Computed values

Task: estimate the PBEsol result for Cs6OSe2 (space group P-3m1).
Answer: theoretical minimum direct energy gap 2.058 eV

Q: What does r²SCAN give for ordered In0.8Ga0.2Sb (space group Imm2) (-1.2% biaxial strain parallel to (001))?
A: The E_strained − E_unstrained is 2.031 meV atom⁻¹ and the ⟨σ_∥⟩ (tension positive) is -0.822 GPa.

Q: What does r²SCAN give for Y3Sc2In2N7 (space group R-3m)?
A: The E_f is -1.41 eV/atom.

Task: estimate the optB86b-vdW result for LaScSe2 (space group R3m).
Answer: theoretical band gap E_g 0.00 eV

Task: estimate the r²SCAN result for W2MoCr (space group Fm-3m).
Answer: mean density of states in a window of roughly ±0.2 eV centred on E_F 0.451 states/eV per atom, mean magnitude of the group velocity on the Fermi surface 4.121 10⁵ m/s, isotropic shear modulus μ (Hill approximation) 142.8 GPa, VRH Young's modulus 369.0 GPa, C11 532.8 GPa and C12 176.4 GPa

Task: estimate the MS2 result for Al2SiSe (space group I-42d).
Answer: hole effective mass m_h* harmonically averaged over directions 0.616 m₀

Q: What does PBEsol give for CsAgO2 (space group C2/c)?
A: The K_0 is 26 GPa.

Task: estimate the PBEsol result for ordered MgGeP1.5Sb0.5 (space group C2).
Answer: hole effective mass m_h* harmonically averaged over directions 0.213 m₀, isotropic shear modulus μ (Hill approximation) 25.75 GPa, VRH Young's modulus 67.52 GPa, Hill-averaged Poisson ratio 0.311 and polycrystalline longitudinal sound velocity 5.142 km/s

Q: What does WC give for double perovskite Ba2ScSbO6?
A: The E_f is -2.84 eV/atom.

Q: What does PET-MAD-S 1.6 (machine-learned potential) give for Cs2NaAlBr3F3 (space group Fmm2) (remark: doubtful: the cell and its end members may not have kept one structure)?
A: The mixing energy relative to Cs2NaAlF6 and Cs2NaAlBr6 in the Fm-3m structure is 39.90 meV atom⁻¹.

Task: estimate the GW (G₀W₀@HSE06) result for GeSi2 (space group P-3m1) (+1% (0001) biaxial strain, out-of-plane dimension fixed).
Answer: theoretical band gap E_g 1.24 eV

Task: estimate the LC-ωPBE result for VSn2I6 (space group C2/m).
Answer: largest local spin magnetic moment μ_spin 2.831 μ_B

Q: What does rSCAN give for Al2PbBr6 (space group R3) (remark: doubtful: it includes the strain energy of another functional's geometry)?
A: The E_f is -1.21 eV/atom.

Q: What does r²SCAN give for Ba3Sr (space group P4/mmm)?
A: The phonon-limited basal-plane resistivity at room temperature is 44.16 μΩ·cm, the c-axis electron-phonon resistivity at room temperature is 50.67 μΩ·cm, the λ_e-ph is 0.263 and the electron mean free path at room temperature is 9.537 nm.

Task: estimate the N12-SX result for Na3Au2I (space group P4/mmm).
Answer: theoretical band gap E_g 0.00 eV

Task: estimate the r²SCAN result for MgZnHgO3 (space group P2/m) (remark: doubtful).
Answer: hole effective mass m_h* harmonically averaged over directions 1.152 m₀

Task: estimate the PBEsol result for chalcopyrite-type zinc tin antimonide (-3% strain along the [110] axis, no transverse cell relaxation).
Answer: lowest zone-centre optic mode frequency (negative when imaginary) 39.15 cm⁻¹

Task: estimate the HSE06 result for BaAu5 (space group F-43m).
Answer: theoretical band gap E_g 0.00 eV
When BaAu5 (P6/mmm) is measured, the band gap is 0 eV (a metal, no gap).

Task: estimate the r2SCAN+D3(BJ) result for KInSiGeO6 (space group C2) (remark: doubtful).
Answer: hole effective mass m_h* harmonically averaged over directions 3.853 m₀

Q: What does SevenNet-l3i5+D3(BJ) (machine-learned potential) give for ordered Na1.5Li0.5Te (space group P-4m2)?
A: The lowest zone-centre optic mode frequency (negative when imaginary) is 53.88 cm⁻¹.

Task: estimate the HSE06 result for HfTiS4 (space group C2/c) (on the lattice of HfZrS4).
Answer: theoretical minimum direct energy gap 1.549 eV

Task: estimate the PBEsol result for K3PbSe3 (space group C2/m) (remark: doubtful).
Answer: mean clamped-ion dielectric constant 6.502 and polarization-averaged long-wavelength refractive index 2.550

Q: What does rev-vdW-DF2 give for Cs2SnSb2 (space group Ibam)?
A: The average volume per atom is 46.8 Å^3/atom.

Task: estimate the PBEsol result for LaAlTa2O8 (space group Cmmm).
Answer: hole effective mass m_h* harmonically averaged over directions 2.777 m₀